According to r2SCAN, K3HgZn2F9 (P-3m1) has a n(F 2p) per atom summed over filled states of 5.8 and a VBM-referenced center of mass of the occupied F 2p partial DOS of -2.90 eV. At the r2SCAN level, CuFeMn₂N (No. 123) shows a site-projected magnetic moment of Mn of 3.15 μB, a site-projected magnetic moment of Fe of 2.44 μB and a site-projected magnetic moment of Cu of 0.07 μB. At the r2SCAN level, Ga₂ZnY₃ (No. 164) shows a n(Ga 4p) per atom summed over filled states of 2.4 and a DOS-weighted average of E − EF over occupied Ga 4p states of -1.95 eV. At the r2SCAN+rVV10 level, IrKH₂Cl₈ (No. 2) shows an average Bader volume of K of 22.1 Å³, an average Bader volume of Ir of 13.4 Å³, an average Bader volume of H of 3.4 Å³ and an average Bader volume of Cl of 27.9 Å³. According to r2SCAN, YRbS₄ (No. 125) has a hole effective mass in the ab plane of 0.34 m_0. According to r2SCAN+U, Tl2YNpCl8 (P2/m) has a μ_0M_s of 0.11 T. According to r2SCAN, Pd₃NiTi₂HfAs₄ (No. 6) has an elastic stiffness constant C11 of 186 GPa, an elastic stiffness constant C12 of 106 GPa, an elastic stiffness constant C13 of 96.7 GPa, an elastic stiffness constant C22 of 196 GPa, an elastic stiffness constant C23 of 115 GPa and an elastic stiffness constant C33 of 252 GPa. According to r2SCAN, Au₃FeSc₄ (No. 123) has a formation energy of -0.63 eV atom⁻¹. At the r2SCAN+U level, CrLi₄F₇ (No. 216) shows a NN Li–F separation of 1.77 Å and a NN Cr–F separation of 1.93 Å. According to r2SCAN shifted to the HSE06 gap, B₈O (No. 12) has a refractive index (589 nm, 38° from c) of 2.57, a n (E ∥ b, λ = 589 nm) of 2.60 and a n (λ = 589 nm, E at 36° to a) of 2.60. At the r2SCAN level, AgY₃C (No. 62) shows a μ_0M_s of 0.10 T and a P(EF) of 16 %. At the r2SCAN level, PtRh₄Fe (No. 123) shows a K0 of 253 GPa.